First-principles data

| Compound | Space group | Theory | States at the Fermi level [per eV per atom] |
|---|---|---|---|
| Ti₂Pt₂Ag | P4/mbm | r2SCAN | 0.61 |
| Tm₈CoIn₃ | P6₃mc | r2SCAN | 0.11 |
| ZnGa2Al | P4/mmm | r2SCAN | 0.34 |
| Nb₆PdPt | I4/mmm | r2SCAN | 1.01 |
| MgTiIrIn | P4mm | r2SCAN | 0.14 |
| Yb₂CuGe₆ | C2/m | r2SCAN | 0.55 |
| Cu3Ag | P21/m | r2SCAN | 0.28 |
| La₂MgIr₃Sn₄ | P4̄m2 | r2SCAN | 0.59 |
| Ta4MnSi3 | I4/mcm | r2SCAN | 0.31 |
| Mg₃Al₅ | P6₃/mmc | r2SCAN | 0.29 |
| V₂RuIr | Cmcm | r2SCAN | 0.46 |
| LaPd₂Ge₃ | I4/mmm | r2SCAN | 0.47 |
| RhIr₆Pt | P4/mmm | r2SCAN | 1.09 |
| Pt₆GaSi | I4̄2m | r2SCAN | 0.54 |
| Hf₄InSiC₂ | P6̄m2 | r2SCAN | 0.34 |
| Zr₂Ni₂Rh | P4/mbm | r2SCAN | 0.83 |